the aqueous-phase reaction between HCl and AlCl2(PH2)(H2O) forming PH3 and AlCl3(H2O) (undissociated species, c = 1 mol/L, pure H2O as implicit solvent only) was studied in ωB97M-V/SMD//B3LYP-D4 (remark: checked against only a few measurements), where its ΔG at 25 °C equals -116.4 kJ/mol and its reaction electronic energy equals -116.7 kJ/mol. Within r2SCAN+rVV10, a surface Hf atom (bonded to 5 O, and to Cl of the adsorbate; 0.9 Å below the adsorbate-free surface's top heavy atom; one of 2 alike) beside intact adsorbed AlCl3 on HfO2(001) (monoclinic, clean surface) (adsorbate coverage of 0.95 per nm²) (remark: the surface is metastable, as it has a lower form; at best metastable, as a reacted form is lower) is found to have a shortest Hf–O bond length of 1.98 Å, a maximum Hf–O bond length of 2.41 Å and a Hf–Cl bond length to the adsorbate of 2.53 Å. (001)-oriented polar orthorhombic Hf0.5Zr0.5O2 (space group Pca2_1) between short-circuited (110)-oriented tungsten electrodes (8 cation planes thick, ordered alloy, bcc W strained to fit the film, abrupt single-domain model, polarization counted from cubic fluorite, with Ta in place of all the outermost cations and 1/2 O added for each outermost cation at its top interface) was studied in r2SCAN+rVV10 (remark: not checked against measurements; such voltages were far off in lab checks, mostly with the wrong sign), where its V_built-in (top-electrode minus bottom-electrode electron barrier, zero electric displacement) equals -0.10 V. A mercury dopant on a titanium site in rutile titanium(IV) oxide in P4_2/mnm (charge -1, spin 1/2, about Ci symmetry, nucleus: O with 3 Ti at 1.95 to 1.96 Å, 4.55 Å from the atom with the most spin, mean of 2 alike) was studied in DFT-HSE06 (remark: this charge is never the stable one), where its ¹⁷O principal hyperfine coupling constant (smallest in magnitude) equals -1.73 MHz, its intermediate-magnitude principal value of the ¹⁷O hyperfine tensor equals -1.81 MHz, its largest-magnitude principal value of the ¹⁷O hyperfine tensor equals -4.40 MHz and its A_iso^core(¹⁷O) equals 0.50 MHz. Within r2SCAN+rVV10, (001)-oriented polar orthorhombic Hf0.5Zr0.5O2 (space group Pca2_1) between short-circuited tantalum-terminated TaN(111) electrodes (8 cation planes thick, ordered alloy, rock-salt TaN strained to fit the film, abrupt single-domain model, polarization counted from cubic fluorite, with 1 O removed for each outermost cation at its top interface, polarized toward the top interface, at the interface that the polarization points away from) (remark: not checked against measurements; an electrode reconstructed) is found to have an interface distance d from the film's terminal cations to the electrode's first atomic layer of 2.79 Å, a corrugation of the electrode plane nearest the film of 0.12 Å, an electrode Bader charge (half nearest the interface) of 4.93 e/nm², a mean O Bader charge (outermost O sites of the film) of -1.35 e and a maximum protrusion of film oxygen beyond the film's outermost cations of 1.58 Å. Within rev-vdW-DF2, the reaction Ni(PF3)4(g) + Si2Cl6(g) + 3 H2(g) → NiSi2(s) + 4 PF3(g) + 6 HCl(g) (remark: this method missed its lab check, putting depositions too far uphill) is found to have a thermodynamic driving force as ΔG of reaction at 300 °C, each gas at 1 bar of 0.42 eV and a thermodynamic driving force as ΔG of reaction at 400 °C, each gas at 1 bar of -0.34 eV. The band of the scissor of CH2 bonded to C and N (mixed with the antisymmetric deformation of CH3 bonded to C; antisymmetric deformation of CH3 bonded to N; the lower in wavenumber of 2 such; one mode per cell) at the reacting site before the step O-H* + (O)2Hf(NEtMe)2* → (O)3Hf(NEtMe)* + HNEtMe (earlier: Hf(NEtMe)4 binds at O-H and loses NEtMe as HNEtMe, then the grafted group loses NEtMe as HNEtMe to another O-H) on OH-terminated amorphous SiO2 (4.1 OH nm⁻²) (simulation cell of 1.5 nm²) was studied in DFT-PBEsol (remark: not checked against measurements; one small patch, and a learned potential made the glass), where its I_IR per cell (E ⊥ surface) equals 0.3 km/mol. the gas-phase dissociation MgCp(tBu)⁺ → MgCp⁺ + tBu was studied in ωB97M-V//ωB97X-D3(BJ) (remark: not checked against measurements), where its ΔE of dissociation at 0 K equals 1.63 eV. the reaction AlCl2I* → AlCl2* + I* on Al/Cu-terminated η2-CuAl(001) (axes b < c < a) was studied in rev-vdW-DF2, where its length of the breaking Al-I bond in the transition state equals 3.92 Å, its TS imaginary mode frequency with a frozen slab (absolute value) equals 25 cm-1, its net Bader charge of the adsorbate at the transition state equals -0.59 e and its ΔZPE‡ (forward) equals -0.02 eV. Within PBEsol on HSE06 geometries, Ga on Si's site next to interstitial C in 4H-SiC in P63mc (4H polytype, charge 0, spin 1/2, on the quasi-cubic site of Si, about Cs symmetry, nucleus: Si with 4 C at 1.79 to 1.86 Å, 1.79 Å from the atom with the most spin, mean of 2 alike) (remark: the isotropic part lacks core polarization) is found to have a ²⁹Si a_iso of -80.8 MHz and an anisotropic part b of the silicon-29 hyperfine interaction (where A∥ = a + 2b) of -10.2 MHz. A hydroxyl's O at interstitial H (charge +1) in amorphous InGaZnO4 (cooled at 270 K/ps) was studied in r2SCAN with a full core hole (remark: such values missed their lab check; a learned potential made the glass; some sites include a lasting rearrangement of the glass), where its site-matched ΔE_c of the O K edge relative to the pristine host, averaged over 6 sites bonded to 1 In, 1 Ga and 1 Zn equals 1.14 eV and its O K-edge XAS center-of-mass shift vs. the same atom with no defect (avg. of the 6 sites with 1 O–In and 2 O–Zn bonds) equals 0.81 eV. An iridium dopant on a hafnium site in zircon-type hafnium(IV) silicate was studied in DD-RSH-CAM (remark: this charge state isn't settled), where its d_NN(Ir–O) at q = -3 equals 2.08 Å, its iridium displacement from the lattice site in the -3 charge state equals 0.71 Å, its d_NN(Ir–O) at q = -5 equals 2.08 Å and its iridium displacement from the lattice site in the -5 charge state equals 0.76 Å. Within DFT-HSE06, interstitial O near the interface of amorphous HfO2 on amorphous In3GaZn2O8 (5.4 Å into the amorphous In3GaZn2O8 from interface 2, bonded to 2 O at charge +2, bonded to 2 In + 1 Zn at charge -2) (remark: one site in one model; a metastable level; the glass itself may hold the carrier; includes a wider rearrangement of the stack; the defect moves or rebonds away from this site; not converged with the cell's size; its depth differs with its charge; this method missed its lab check) is found to have an ε(-1/-2) − E_VBM, a-HfO2 of 1.11 eV and an energy from the -1/-2 transition level up to the amorphous HfO2 CBM of 4.44 eV. Within optB88-vdW//rev-vdW-DF2, adsorbed H2 on a ruthenium (10-15) surface already covered with 2.4 ethylbenzene molecules per square nanometer (1.69 nm² cell, PhEt: ethylbenzene) (remark: a rough estimate, and no saddle) is found to have a penetration energy of the molecule through the preadsorbed layer vs. gas phase of 0.37 eV. One impact of a neutral 25 eV F atom on clean (100) surface of silicon with buckled dimers in a p(2×2) arrangement (impacting along the normal, in-plane distances 1.79 Å from the uppermost Si and 0.84 Å from an Si 1.4 Å below the top, at 0 K) was studied in r2SCAN molecular dynamics (remark: one trajectory, not a mean), where its largest depth attained by F along the inward normal from the uppermost host atom (negative above it) equals 5.54 Å, its shortest distance reached between the projectile and any silicon atom equals 1.22 Å and its highest recoil energy among the slab's silicon atoms equals 8.32 eV. A Si atom (bonded to 2 O at 1.62 to 1.64 Å and 2 N at 1.70 to 1.78 Å; bonded to the added O; 3.5 Å into the amorphous Si4O5N2 from the interface) at an N dangling bond (backed by two Si) with O in place of the N (charge 0; 3.6 Å into the amorphous Si4O5N2 from the interface) in a stack of (001)Si/Si4O5N2 structure was studied in PBEsol ΔSCF on HSE06 geometries (remark: atoms' shifts narrowly missed their lab check; one small model of the interface; the frozen core made Si's shifts 12% too large in test molecules), where its ΔBE (Si 2p, same atom, with defect minus without) equals 0.34 eV, its initial-state component of the Si 2p CLS vs. the same atom in the defect-free cell equals 0.27 eV and its Si 2p chemical shift due to final-state effects, relative to the same atom in the defect-free system equals 0.07 eV. Within DD-r2SCAN, a pair made of an yttrium dopant on a lanthanum site and interstitial oxygen in hexagonal lanthanum sesquioxide (most stable geometry for each charge state) (remark: not checked against measurements) is found to have a lowest eigenvalue of the elastic dipole tensor in charge state 0 (positive for lattice expansion) of 0.1 eV, an intermediate eigenvalue of the elastic dipole tensor in charge state 0 (positive for lattice expansion) of 3.6 eV and a highest principal component of the elastic dipole tensor, P_max (charge state 0, positive for expansion of the host) of 10.1 eV. Within optB86b-vdW on r2SCAN geometries, a tungsten dopant on a gold site in gold dialuminide in Fm-3m (chemical potentials bounded by the elemental phases or spontaneous vacancy formation, competing compounds not considered) (remark: not checked against measurements) is found to have a heat of solution of bulk tungsten at the Au-rich limit of 3.37 eV and a heat of solution of bulk tungsten at the Al-rich limit of 2.05 eV. Within HSE06 ΔSCF on r2SCAN geometries, a pair made of a sodium dopant on a magnesium site and a scandium dopant on a magnesium site in B1 magnesium monoxide (charge 0, atom: Sc with 6 O at 2.08 to 2.13 Å, part of the defect) (remark: such values missed their lab check, which had only other elements) is found to have a ΔE_B(Sc 2p) relative to Sc_Mg (q = +1) of -0.45 eV. An O atom (bonded to 2 In and 1 Zn; 2.95 Å from the defect) at an O vacancy (charge +2; the missing O was bonded to 2 In, 1 Ga and 1 Zn; nearest metals Zn at 2.0 Å, Ga at 2.5 Å, In at 2.6 Å, In at 2.7 Å and Ga at 2.8 Å) in amorphous 2:1:2 indium-gallium-zinc oxide was studied in DFT-r2SCAN (remark: such values missed their lab check; a learned potential made the glass), where its oxygen-17 quadrupolar coupling C_Q equals 5.47 MHz and its quadrupolar asymmetry equals 0.64. Within RPBE-D3(0) on r2SCAN+rVV10 geometries, a single H2O molecule on suspended graphene with a two-atom vacancy surrounded by 4 N dopants substituting the rim carbons (remark: r2SCAN+rVV10 missed its lab check on the few such cases measured; the molecule can also react with the sheet) is found to have an adsorption energy at the physisorption minimum (negative for binding) of -0.450 eV. A Zn atom (bonded to 3 O and 1 H; to 4 O without the defect; 1.91 Å from the defect) at an O vacancy holding one H (charge -1; as H on metal; the missing O was bonded to 1 In, 1 Ga and 1 Zn; nearest metals In at 1.6 Å, Zn at 1.9 Å, Ga at 2.1 Å, Ga at 3.1 Å and Ga at 3.3 Å) in amorphous 1:2:1 indium-gallium-zinc oxide was studied in DFT-r2SCAN (remark: not checked against measurements; a learned potential made the glass; it may ionize in a larger cell; metals trap two of the electrons, and in HSE06 such forms are almost never as stable as charge +1; includes a lasting rearrangement of the glass; without the cell's charged background, about 0.2 eV higher per unit of positive charge; with the core hole its sign may differ), where its initial-state Zn 1s binding energy relative to the average for zinc in the defect-free film equals 0.52 eV and its initial-state Zn 1s core-level shift (CLS) from the same atom's binding energy in the pristine structure equals 0.97 eV. An O atom (neighbours Ga at 1.86 Å (which has 4 O), Ga at 1.95 Å (5 O), In at 2.16 Å (4 O); 3.64 Å from the defect) at interstitial H (charge -1; as H on metal; nearest metals In at 1.7 Å, Zn at 2.7 Å, Zn at 2.9 Å, Ga at 3.3 Å and Ga at 3.8 Å) in amorphous 2:3:1 indium-gallium-zinc oxide was studied in DFT-r2SCAN (remark: such values missed their lab check; a learned potential made the glass; usually not the lowest form at this charge; includes a lasting rearrangement of the glass), where its oxygen-17 quadrupolar coupling C_Q equals 6.32 MHz and its quadrupolar asymmetry equals 0.41. Within DFT-PBEsol, the band of the rock of NH2 bonded to Si (3 modes per cell) at the reacting site before the step N-H* + Si(nPr)Cl3 → N-Si(nPr)Cl2* + HCl on (0001) face of beta-Si3N4 carrying 6.0 NH2 sites and 6.0 NH sites per nm² (simulation cell of 1.5 nm²) (remark: not checked against measurements) is found to have an I_IR per cell (E ⊥ surface) of 1.9 km/mol.